DFT results

Formula, Symmetry, Case, Method, Remark, Result
Ti2PdN, #194, "(11-20) face, 7.4 Å film", r2SCAN+D3(BJ)-ATM, -, density of states within about 0.2 eV of the Fermi energy 0.728 states/eV per atom
BaZn5, #63, "Au on the Zn site (site 2 of 3), 1 in 20", r2SCAN meta-GGA, -, lattice constant a 10.77 Å; b 8.334 Å; unit-cell parameter c 5.308 Å; ⟨d⟩ from the doped site to its 8 NNs 2.670 Å; per-atom volume change ΔV/V_0 1.068 %
Ba2AuO2Br, #166, "neutral Au antisite on the Br site, 24-atom cell", SCAN, -, computed largest gap near E_F 2.612 eV; computed energy separation between the highest filled and lowest empty states 2.612 eV
kotulskite (PdTe), -, "neutral Te antisite on the Pd site, 32-atom cell, Te-rich", r2SCAN meta-GGA, -, energy of formation 1.5 eV
VFe2Pt9, P4/mmm, "neutral V vacancy, 48-atom cell", r2SCAN+rVV10, -, density of states within about 0.4 eV of the Fermi energy 0.776 states/eV per atom; spin polarisation near the Fermi level -2.10 %; total spin magnetic moment of the cell 43.05 μB; largest on-site spin moment 3.638 μB
ScPt2Ag, I4/mmm, -, DFT-LDA, -, density of states within about 0.4 eV of the Fermi energy 0.360 states/eV per atom
Au3Ag, #65, -, DFT (PBEsol), doubtful, density of states within about 0.4 eV of the Fermi energy 0.271 states/eV per atom
Y2I3, #12, "neutral Y vacancy (9-fold site), 30-atom cell", HSE06+D3(BJ), -, computed largest gap near E_F 0.525 eV; computed energy separation between the highest filled and lowest empty states 0.079 eV; total spin magnetic moment of the cell 3 μB; largest on-site spin moment 0.521 μB
Hf6PdIn2, #189, "Sn on the In site, 1 in 6", HSE06 hybrid DFT, -, density of states within about 0.4 eV of the Fermi energy 0.619 states/eV per atom
Mo2AlN, #194, "P on the N site, 25% P", r2SCAN meta-GGA, -, lattice constant a 2.860 Å; unit-cell parameter c 14.97 Å; ⟨d⟩ from the doped site to its 6 NNs 2.489 Å; per-atom volume change ΔV/V_0 3.979 %
SrH2S2, #164, -, r2SCAN+D3(BJ), -, lattice constant a 4.621 Å; unit-cell parameter c 5.842 Å
SbAs2Se6, #15, "(110) face, 15.8 Å film", HSE06 hybrid DFT, doubtful, density of states within about 0.2 eV of the Fermi energy 0.173 states/eV per atom
Sr2AuCu, #11, "Hf on the Sr site (next to 3 Au and 4 Cu), 1 in 16", BEEF-vdW, doubtful: it includes the strain energy of another functional's geometry, substitution energy E_sub 1.8 eV
ZrCo3B2, #191, -, r2SCAN meta-GGA, -, density of states within about 0.4 eV of the Fermi energy 0.485 states/eV per atom
BaNiGe, Pnma, "(100) surface, 8.8 Å film", DFT (PBEsol), -, density of states within about 0.2 eV of the Fermi energy 0.765 states/eV per atom
Co3Pd, #139, "(100) face, 7.2 Å film", MEAM (force field), -, γ_surf 2.2 J m-2